Simulation summary

Sn3Ge7Si2 in C2, No. 5, neutral germanium vacancy (VGe) (site 6 of 6), cell size N_atoms = 36
functional: DFT (LDA)
mean density of states in a window of roughly ±0.4 eV centred on EF: 0.226 states/eV per atom

AlCdSbS in R3m, No. 160
functional: PET-OMat-S (machine-learned potential)
B0: 47 GPa

YAgCu in I4mm, (110) surface, 10.0 Å film
functional: hybrid DFT (HSE06)
calculated band gap: 0.00 eV

Sn5MgTe6 in C2/m, No. 12, gallium replacing tin (GaSn) (site 2 of 3), site fraction 1/15
functional: hybrid DFT (HSE06)
calculated widest gap in the density of states around EF: 0.291 eV
calculated HOMO-LUMO gap: 0.000 eV

RhNaF6(001) surface in Fm-3m, No. 225, 12.5 Å thin film
functional: DFT-PBEsol
surface energy γ: 0.08 J/m2

Al4CuNi2Co in R-3m, No. 166, iron replacing nickel (FeNi), site fraction 1/8
functional: SevenNet-l3i5 (machine-learned potential)
substitution energy: 0.30 eV

HgMg2S3(010) surface in Fdd2, No. 43, 12.1 Å thin film
functional: HSE12
ionization potential (IP): 7.10 eV

V6WO12 in R-3
functional: hybrid DFT (HSE06)
mean density of states in a window of roughly ±0.4 eV centred on EF: 0.004 states/eV per atom
largest on-site spin moment: 1.646 μ_B

Ti3MoN2 in C2/m, (100) surface, 4.2 Å film
functional: DFT (r2SCAN)
surface energy γ: 1.68 J/m2

Ca2NH (calcium nitride hydride) in R-3m, No. 166, (11-20)-oriented surface, 3.5 Å thin film
functional: hybrid DFT (HSE06)
ionization potential (IP): 3.12 eV

Al3GaSb2As2 in Amm2
functional: DFT-PBEsol
atomic volume: 27.2 Å³/atom

Mo2TiSiC4(11-20) surface in P3m1, No. 156, 5.0 Å thin film
functional: DFT-PBEsol
mean density of states in a window of roughly ±0.2 eV centred on EF: 0.403 states/eV per atom